Computed values

Compound; Symmetry; Case; Method; Result
Ga3AlIn2N6; P31m; +3% uniaxial strain along [1-100], other dimensions held; mBJ; mh* (harmonic average over directions) 0.568 m0
lanthanum lutetium oxide; P21/m; -; PBE; "mass density 8.230 g/cm^3; ⟨dNN⟩ 2.242 angstrom; lattice parameter along the a axis 5.881 angstrom; b-axis lattice constant 3.753 angstrom; lattice parameter c 6.617 angstrom; β angle of the conventional unit cell 90.90 °"